DFT results

Within DFT-HSE06, TiVC in P2₁/m is found to have an enthalpy of formation of -0.7 eV/atom.

In₂Ga₂S₃Se in P3m1 (pressurized to 3 GPa) was studied in rVV10, where its frequency of the lowest Γ-point optical mode (negative values denote imaginary frequencies) equals 28.32 cm⁻¹.